We ran r2SCAN+rVV10 on GeSiN₂S (P1̄, triclinic) and found that its volume is 14.9 Å³ per atom.